Computed values

an M-phase (P21/c) ZrO2 (011) film with 8 layers of metal ions and vacuum on both sides (added O coverage of 1 per 38 Å² on each face, bound as peroxide) was studied in r2SCAN+rVV10 (remark: not checked against measurements), where its effective coordination number (ECoN) of cation layer 1, counted from the surface (average of the two surfaces) equals 5.9, its effective coordination number (ECoN) of cation layer 2, counted from the surface (average of the two surfaces) equals 6.3, its effective coordination number (ECoN) of cation layer 3, counted from the surface (average of the two surfaces) equals 6.8 and its effective coordination number (ECoN) of cation layer 4, counted from the surface (average of the two surfaces) equals 6.7.
Within r2SCAN+rVV10, an M-phase (P21/c) Hf0.5Zr0.5O2 (010) film with 6 layers of metal ions and vacuum on both sides (alternating Hf and Zr planes, 1×2 supercell, clean surfaces) (remark: not checked against measurements) is found to have an effective coordination number (ECoN) of cation layer 1, counted from the surface (average of the two surfaces) of 5.25, an effective coordination number (ECoN) of cation layer 2, counted from the surface (average of the two surfaces) of 6.5 and an effective coordination number (ECoN) of cation layer 3, counted from the surface (average of the two surfaces) of 6.55.